Computed values

Calculations on a neutral Ag vacancy (next to 12 Ag) in Ag7Cu (Cmmm) (32-atom cell) with r²SCAN yield an average outward displacement of the defect's nearest neighbors of -0.040 angstrom and a max. displacement of host atoms of 0.066 angstrom.
With HSE06, we obtain for a Ni-for-Al substitution in beta-aluminium titanate (dopant: Ni, 25%) a calculated max. energy gap near EF of 1.969 eV, a calculated energy separation between the highest filled and lowest empty states of 1.969 eV, a total magnetic moment per cell of 1 Bohr magnetons and a highest spin moment of any atom of 0.896 Bohr magnetons.
With PBEsol, we obtain for P substituting for As (next to 6 Cr and 3 Pd) in CrPdAs (P-62m) (11.1% P) a near-Fermi-level density of states (DOS, window half-width ≈ 0.4 eV) of 0.634 states/eV per atom, an electron spin polarization in an energy window around EF of 24.52 %, a total magnetic moment per cell of 25.63 Bohr magnetons and a highest spin moment of any atom of 2.679 Bohr magnetons.
With HISS, we obtain for the (101) facet of Fe8N (I4/mmm) (film 8.3 angstroms in thickness) a net magnetization of 2.58 μB per atom.
With optPBE-vdW, we obtain for a neutral Co antisite on the Pd site in PdCoZr4 (P4/mcc) (vs. pure elements, 24 atoms/cell) (remark: doubtful: it includes the strain energy of another functional's geometry) a ΔEf of 0.75 eV.
With PBEsol, we obtain for a neutral Pd vacancy in SrPd2Au4 (I4/mmm) (28-atom cell) a near-Fermi-level density of states (DOS, window half-width ≈ 0.4 eV) of 0.348 states/eV per atom.
Calculations on Pt substituting for Cd in stannite Cu2CdSnS4 (I-42m) (1 in 4) with r²SCAN (remark: doubtful: the moment doesn't fit the electron count, so bands are partly filled on this k-mesh) yield a total magnetic moment per cell of 1.185 Bohr magnetons and a highest spin moment of any atom of 0.403 Bohr magnetons.
Calculations on the (001) surface of Ti3MoIr (Cmcm) (6.6 Å film) with MS0 (remark: doubtful: it includes the strain energy of another functional's geometry) yield a surface formation energy of 2.47 J m-2.
Calculations on the (10-10) facet of Cu2Au7 (P-62m) (film 13.3 angstroms in thickness) with r²SCAN yield a work function of 5.11 eV.
Calculations on the (100) surface of KLiCrO4 (I-4) (8.3 Å film) with HSE06 yield a calculated electronic band gap of 4.43 eV.
With r2SCAN+SOC, we obtain for a neutral P antisite on the As site in Ni4CaAsP2 (P4/mmm) (vs. pure elements, 32 atoms/cell) (remark: doubtful: it includes the strain energy of another functional's geometry) a ΔEf of -0.76 eV.
With LDA (VWN), we obtain for the (110) surface of RuCuGa2 (P4/mmm) (8.8 Å film) (remark: doubtful: it includes the strain energy of another functional's geometry) a surface formation energy of 1.47 J m-2.
Calculations on a neutral interstitial Li atom in TlAgI2 (I4/mcm) (32 atoms/cell) with HLE16 yield a calculated max. energy gap near EF of 2.944 eV and a calculated energy separation between the highest filled and lowest empty states of 0.000 eV.
With r²SCAN, we obtain for ZrTaNb6 (Amm2) a unit-cell parameter a of 4.635 angstrom, a cell parameter along the b axis of 6.717 angstrom, a cell length c of 9.537 angstrom, a mass per unit volume of 9.279 g/cm³, a nearest-neighbor distance averaged over all atoms of 2.838 angstrom and an average bond length from Ta to its 14 closest atoms of 3.078 angstrom.
Calculations on a slab model of the (110) surface of YSi2 (yttrium disilicide) (approx. thickness 8 Å, Sc instead of the outermost Y) with HISS+SOC yield a work function of 4.02 eV.
With HSE03, we obtain for the (001) surface of Ti8Al (I4/mmm) (5.9 Å film) a near-Fermi-level density of states (DOS, window half-width ≈ 0.2 eV) of 0.928 states/eV per atom.